Simulation summary

Within HSE06, a neutral copper-on-tin antisite (Cu_Sn) in AgCu₂Ni₃Sn₂ [P-4m2] (vs. pure elements, 32 atoms/cell) (remark: doubtful: it includes the strain energy of another functional's geometry) is found to have a defect formation enthalpy ΔH_f of 0.9 eV.
The (100) face of ramsdellite O₂Ti (9.4 Å thick film) was studied in HSE06, where its computed band-gap energy equals 4.4 eV. When O2Ti (TiO2(B)) is measured, the band gap is 3.0 eV (n-type).
The (001) face of NTaV₂ [C2/m] (8.4 Å thick film) was studied in AM05, where its computed band-gap energy equals 0.0 eV.
Within vdW-DF3-opt2, the (100) surface of Ba2AuSe [Cmcm] (11.3 Å film) (remark: doubtful) is found to have an average DOS within approximately ±0.2 eV of the Fermi level of 0.647 states/eV per atom.
Ni₂Pd₂Sc₃Ti [F222] was studied in PBEsol, where its V/N equals 16 Å³ per atom.
Within r2SCAN+D3(BJ)-ATM, bismuth substituting for tellurium (Bi_Te) (site 4 of 5) in Pt₅S₂Se₃Te₅ [P3m1] (substituted fraction x = 1/15) is found to have a substitution energy E_sub of 0.0 eV.
A sheet of Sn4SSe7 [Cm] (1 layer) was studied in rVV10 (remark: doubtful), where its conduction-band effective mass equals 0.34 m0.
Within r2SCAN, Pt8Sb [I4/mmm] is found to have an E_f of -0.1 eV per atom.